First-principles data

GdPtSi, (110) film, about 7 Å thick, with Pd for the outermost Pt by HSEsol -> calculated band-gap energy 0.00 eV
ordered GaP0.6As0.4 in Cm by PBEsol -> orientationally averaged effective hole mass (harmonic average) 0.172 m_e, Hill-averaged shear modulus G_H 48.99 GPa, Young's modulus E in the Hill approximation 121.6 GPa, Hill-averaged Poisson ratio 0.241, empirically predicted hardness H_V 7.397 GPa
La3IrPt2 in C2/m by r2SCAN -> E_f -1.11 eV/atom
GaB2As3 in Cm by PET-OMat-S (machine-learned potential) -> bulk modulus 99 GPa
ordered LaIn0.25Ga0.75 in R-3m by PBEsol -> atomic volume 26.6 Å³/atom
CaNiAsN(100) surface in P4/nmm, film 3.7 angstroms in thickness by PBEsol -> E_vac − E_VBM 3.35 eV
W4B3, (010) film, ~8 Å thick, outermost W replaced by Mo by r2SCAN -> near-Fermi-level density of states (DOS, window half-width ≈ 0.2 eV) 0.569 states/eV per atom
Y3Cu2In3(10-10) surface in P-62m, film 19.4 angstroms in thickness by LDA -> workfunction 3.68 eV
Fe3Ir in Pmmn by HISS -> magnetic moment per atom 2.47 μ_B/atom
TiO in P-62m, Cr substituting for Ti (3-fold site), 1 in 18 by MVS -> near-Fermi-level density of states (DOS, window half-width ≈ 0.4 eV) 0.227 states/eV per atom, near-E_F spin polarization 37.39 %, total spin moment per cell 2.308 μB
InGaSe2 in C2/m, sheet, 1 layer by HSE06+D3 -> electron affinity 3.82 eV
WHfTe4 in Cm by rev-vdW-DF2 (remark: doubtful: it includes the strain energy of another functional's geometry) -> E_f -0.26 eV/atom
Zr2FeAl3 in R-3m, neutral missing Fe atom, calculated in a cell of 24 atoms by r2SCAN -> near-E_F spin polarization 6.70 %, highest spin moment of any atom 2.635 μB
MgAg3Ga3 in R-3, neutral Mg self-interstitial, calculated in a cell of 28 atoms by HSE12s -> near-Fermi-level density of states (DOS, window half-width ≈ 0.4 eV) 0.212 states/eV per atom
Pb4Cd3SnSe8 in Pm, neutral missing Se atom (site 5 of 8), pure-element reservoirs, 32-atom supercell by LDA (remark: doubtful: it includes the strain energy of another functional's geometry) -> formation enthalpy 1.96 eV
CoCu5Al in I4mm by EAM (force field) -> lowest zone-center optical phonon frequency (negative if imaginary) 60.90 1/cm
YbRhIn5 in P4/mmm, neutral missing Rh atom, pure-element reservoirs, 28-atom supercell by MACE-MPA-0 (machine-learned potential) -> formation enthalpy 1.63 eV
NpTe in Fm-3m by LDA -> near-Fermi-level density of states (DOS, window half-width ≈ 0.4 eV) 3.619 states/eV per atom, near-E_F spin polarization 86.44 %, highest spin moment of any atom 3.849 μB
LaPtAlSi2 in I4mm, neutral missing La atom, calculated in a cell of 45 atoms by PBEsol -> near-Fermi-level density of states (DOS, window half-width ≈ 0.4 eV) 0.330 states/eV per atom
Ag2Cr2O7 in P-1, W substituting for Cr (site 1 of 2), 1 in 8 by DD-r2SCANH+SOC (remark: doubtful: the cells may differ in a second way, such as a distortion that only some of them made, so their differences needn't come from the stated change) -> calculated maximum gap around the Fermi energy 2.536 eV, calculated highest occupied to lowest unoccupied eigenvalue gap 2.536 eV
Ta3Ru4Cu in Pmmm, neutral missing Ru atom (next to 6 Ru and 8 Ta), calculated in a cell of 32 atoms by r2SCAN -> mean radial displacement of the defect's first coordination shell (positive outward) -0.028 Å, max. displacement of host atoms 0.083 Å
CsCr5S8 in C2/m, Cl-for-S substitution (site 1 of 4), 1/16 substitution by PBEsol (remark: not the ground state; doubtful: the moment doesn't fit the electron count, so bands are partly filled on this k-mesh) -> total spin moment per cell 29.23 μB, highest spin moment of any atom 2.719 μB
TaV2Co5(100) surface in I4/mmm, film 7.2 angstroms in thickness by r2SCAN (remark: doubtful: it includes the strain energy of another functional's geometry) -> surface energy per unit area 3.17 J m-2
PtCu3(100) surface in I4/mmm, film 5.6 angstroms in thickness by r2SCAN -> mean NN distance 2.550 Å, geometric slab thickness excluding atomic radii 3.728 Å, shortest nearest-neighbor distance 2.537 Å